crystal	space group	system	method	remark	result
Ga-doped monoclinic Hf0.5Zr0.5O2 (P21/c) with Ga on 6.25% of cation sites and charge-compensating vacancies on 1.56% of O sites	-	in-plane lattice fixed to the polar phase's (001) plane at +1% biaxial strain, most stable orientation of this phase, one Hf15Zr15Ga2O63 special quasirandom structure	HSE06 on r2SCAN+rVV10 geometries	not checked against measurements	calculated energy band gap (counting any defect levels) 5.35 eV
gas-phase ion-pair formation e⁻ + HfCp2(NH2)2 → HfCp(NH2)2⁺ + Cp⁻ + e⁻	-	-	B2GP-PLYP-D3(BJ)//ωB97X-D3(BJ)	not checked against measurements	thermodynamic energy threshold E_thr at 0 K 7.81 eV
ferroelectric lithium tantalate	-	Cl at the O position, under the most favourable growth conditions for the dopant, Δμ_Cl = -2.38 eV and Δμ_O = -4.2 eV relative to the elemental phases	r2SCAN with HSE06 band edges	not converged with the cell's size; not checked against measurements	formation energy at the VBM for charge state +1 -2.26 eV; defect formation energy with EF halfway between the VBM and CBM 0.46 eV
a shorted capacitor of wurtzite Al0.67Sc0.33N (0001) between Ti-ended TiN(111) electrodes	-	8 cation planes thick, ordered alloy with zigzag chains of the rarer cation, rock-salt TiN strained to fit the film, single domain, with 1/3 N added for each outermost cation at its top interface, polarized toward the top interface, planes counted from the interface that the polarization points away from	r2SCAN+rVV10	not checked against measurements; the electrode is strained by up to 5.6%	layer-resolved density of states at EF for cation layer 7 0.0066 per eV per cation; layer-resolved density of states at EF for cation layer 8 0.073 per eV per cation
interstitial O at the coincidence interface of B20 CoSi(001) with TiN(001)	-	areal solute density 1/0.77 nm⁻², commensurate 4:9 surface cells, θ = 0°, ε(TiN) = -2.4%, -2.4%	r²SCAN	not checked against measurements; an idealized interface, with no sites tried inside the TiN; may not be fully relaxed; the host has moments that may be an artifact; the interface was relaxed in a higher electronic state	energy of the solute at its most stable segregation site minus that at an interstitial site in bulk CoSi -3.49 eV
bare Ir(111)	-	surface Ir atom (bonded to 9 Ir, and to Mo of the adsorbate; 0.2 Å above the adsorbate-free surface's top heavy atom) beside the adsorbed product of the step MoF6 → MoF5* + F*, coverage 0.98 per nm²	r2SCAN+rVV10	the product may have lower forms	smallest bonded Ir–Ir distance 2.70 Å; largest bond length d(Ir–Ir) 2.85 Å; length of the Ir-Mo bond to the adsorbed species 2.32 Å
Hf-substitutional W in freestanding ML 1T-HfS2	-	-	rev-vdW-DF2	such values missed their lab check	trap level Et − Ev (2+/+) -0.02 eV; trap depth Ec − Et (2+/+) 1.24 eV; ε(+2/+1) vs. vacuum -6.54 eV; trap level Et − Ev (+/0) 0.44 eV; donor ionization energy (+/0) 0.79 eV; ε(+1/0) vs. vacuum -6.08 eV
gaseous PtMe(cod)	-	name: (1,5-cyclooctadiene)(methyl)platinum	ωB97X-D3(BJ)	-	shortest distance from the central platinum atom to a ligand carbon atom 2.068 Å; maximum centre-to-ligand Pt–C distance 2.285 Å; C-Pt-cod angle 140 degrees
silicon	-	substitutional Tl atom, charge state -1, free-carrier scattering neglected	r2SCAN + T-matrix and Boltzmann transport	this method missed its lab check on dopants that give free carriers; rough, as it's largely extrapolated to long waves	kL (300 K, defect conc. 1e21 cm⁻³) 15.9 W/(m·K)
O at an interstitial site in low-density amorphous InGaZnO4, ρ = 4.75 g cm⁻³	-	at a site where it rests at charge 0 as a peroxide ion, with O bonded to Zn at 1.96 Å, Ga at 2.13 Å, and O bonded to Zn at 2.02 Å, In at 2.16 Å	HSE06	a learned potential made the glass; not checked against measurements, and a related check on crystals missed; a single hole may be bound too weakly; one site in one model	trap depth Ec − Et (0/-) 1.07 eV; trap depth Ec − Et (-/2-) 0.84 eV; acceptor ionization energy (0/-) 1.64 eV; trap level Et − Ev (-/2-) 1.87 eV
otherwise hydrogen-covered silicon (001)-(2×1) surface with SB steps in the nonrebonded configuration	-	reaction CH3* + H* → CH4(g) (recombinative desorption) at two neighbouring atoms of a step's edge (Si-CH3 and Ge-H), slab model with a 4.73 nm² lateral cell	r2SCAN+rVV10	this method missed its lab check on barriers; a spin crossing wasn't calculated; a state with two lone dangling bonds may have a lower, spin-polarized form	forward activation energy 2.70 eV
Mo(PF3)4 on the Si-terminated (110) surface of Mo5Si3	-	-	RPBE//rev-vdW-DF2	the same calculation in rev-vdW-DF2 missed its lab check; some starts fell apart, so it may be short-lived	ΔE_form (ref. Mo(s), HF(g), PH3(g), H2(g)) -5.22 eV
pair of neutral Sc and Sr atoms in vacuum	-	head-on approach along the lowest potential curve found, at the stated c.m. energy	scalar-relativistic CCSD(T)	not checked against measurements; less sure, as one determinant describes the pair poorly	turning-point distance for a collision energy of 1 eV 2.670 Å; turning-point distance for a collision energy of 3 eV 2.195 Å
C	Fd-3m	interstitial Zn, neutral, 1e20 defects/cm³	HSE06 (partly with r2SCAN force constants) + T-matrix and Boltzmann transport	the same calculation in r2SCAN missed its lab check; from a small supercell, whose images affect the defect strongly	average phonon-defect scattering rate at 4 THz due to force-constant changes only 0.68 ns⁻¹; average phonon-defect scattering rate at 6 THz due to force-constant changes only 3.9 ns⁻¹; average phonon-defect scattering rate at 8 THz due to force-constant changes only 16 ns⁻¹; average phonon-defect scattering rate at 12 THz due to force-constant changes only 250 ns⁻¹; average phonon-defect scattering rate at 16 THz due to force-constant changes only 210 ns⁻¹; average phonon-defect scattering rate at 24 THz due to force-constant changes only 150 ns⁻¹
amorphous SiO2 with 4.1 Si-CH3 per nm²	-	surface O atom (bonded to 2 Si, and to Al of the adsorbate; 1.5 Å below the adsorbate-free surface's top heavy atom) beside intact adsorbed AlMe3, coverage 0.69 per nm²	r2SCAN+rVV10	one small patch, and a learned potential made the glass; at best metastable, as a reacted form is lower	O-Si bond length (min) 1.64 Å; distance from O to its farthest bonded Si neighbor 1.66 Å; length of the O-Al bond to the adsorbed species 2.11 Å
clean (0001) face of beta-Si3N4	-	etch step SF4(g) → 3 F (each on 1 Si) + SF (on 1 N), with the surface's Si-N parted (SF4 breaking its S-F bond), simulation box with 1.50 nm² in-plane area	r2SCAN+rVV10	not checked against measurements; no saddle was found; the surface is metastable, as it has a lower form	energy barrier measured from the path's initial state 0.00 eV
Cl on O's site in a stack of monoclinic HfO2(010) between W(110) electrodes	-	1.9 Å from the outermost atomic plane of the electrode at interface 1, coordinated by 1 Hf and 2 W, 9.4×10¹³ cm⁻²	LAK	one site in one model; includes another atom's leaving its site; not checked against measurements	defect formation energy at the electrode Fermi level, referenced to Cl2 and O2 molecules 2.73 eV
gas-phase reaction Mg(OEt)2 + NH3 → Mg(NH2)(OEt) + EtOH	-	-	r2SCAN-D4//PBE0-D3(BJ)	not checked against measurements	reaction enthalpy at 298 K 61.6 kJ/mol
formation of SiN(C(CH3)(NCH(CH3)2))(CH(CH3)2)* and H* from SiHN(C(CH3)(NCH(CH3)2))(CH(CH3)2)* on the (111) surface of copper	-	-	RPBE//rev-vdW-DF2	-	transition-state energy relative to the adsorbed reactant 0.31 eV
Br atom elimination from CBr2 upon gas-phase electron capture to leave the CBr⁻ anion	-	-	CCSD(T)//ωB97X-D3(BJ)	not checked against measurements	thermodynamic energy threshold E_thr at 0 K 1.19 eV
the gas-phase reaction Al(CH3)3 + SiF(OSiH3)3 → Al(CH3)2F + Si(CH3)(OSiH3)3	-	second reactant: a molecular model of a fluoride; surface modeled: silica	PW6B95-D3(BJ)//ωB97X-D3(BJ)	not checked against measurements	activation enthalpy at 298 K relative to the separated reactants on the singlet surface 34.8 kJ/mol
Al7 Ga1 N8	Cm, no. 8	Bi at the Ga position, ordered alloy	DD-RSH-CAM	-	max. stable charge state q 2 e; lowest stable charge state -2 e
clean tungsten (110) versus OH-terminated amorphous SiO2 (4.1 OH/nm²)	-	initial uptake of methoxo(methyl)bis(methylcyclopentadienyl)hafnium after the inhibitor acetic acid (100 Pa; a full layer wherever it stays), gas-phase precursor at a pressure of 10 Pa	transition-state theory on optB88-vdW//r2SCAN+rVV10 (no better than guessing on published processes)	r2SCAN+rVV10 missed its lab check on sticking probabilities; first steps on ideal surfaces, not a film's selectivity; one patch of a glass that a learned potential made; the reference surface relaxed to a lower form; the slab has a lower form; this approach missed its lab check on selectivity; uptake on SiO2 may be too low; uptake on W(110) is rough	log10(R_W(110)/R_SiO2) for uptake at 150 °C -41.8
RuCp2 adsorbed on amorphous HfO2 with 6.7 F per nm²	-	coverage 0.84 × 10¹⁴ cm⁻², molecular state	ωB97M-V//r2SCAN+rVV10	not checked against measurements; one small patch, and a learned potential made the glass; the surface is metastable, as it has a lower form	adsorption energy (negative if bound) -1.19 eV